V_O in a monoclinic-HfO₂(001) stack between TaN(001) electrodes, d = 1.9 Å from the electrode's outermost plane, interface 2, 2 Hf + 1 Ta coordination, 7.5×10¹³ cm^-2 / r2SCAN (remark: one site in one model; includes another atom's leaving its site) / shortest Hf-Hf distance across the vacancy: 3.19 Å